According to r²SCAN+rVV10 on rev-vdW-DF2 geometries, one tungsten atom on an unsupported 1H-TaS2 monolayer with a pair of sulfur vacancies stacked directly above one another in the two faces (remark: this method missed its lab check; noisy, as this method makes the sheet falsely magnetic) has a binding energy (at its deepest site, against the free atom, positive if bound) of 6.53 eV, an energy relative to the free atom (at the transition state for passing through) of -3.95 eV, an energy relative to an adatom on the pristine sheet (at its deepest site) of -1.22 eV and an energy relative to an adatom on the pristine sheet (at the transition state for passing through) of 1.36 eV.
According to PBEsol on rescaled r²SCAN geometries, the Al-Si pair (Al on Cu's site and Si on Cu's site) in Cu [Fm-3m] (108-site supercell, 2.70 Å apart, on lattice sites 2.53 Å apart, sharing 4 host neighbours) (remark: the same calculation in r2SCAN missed its lab check on indium's pairs in Cu and Ag) has a binding energy (positive if they attract) of -0.169 eV.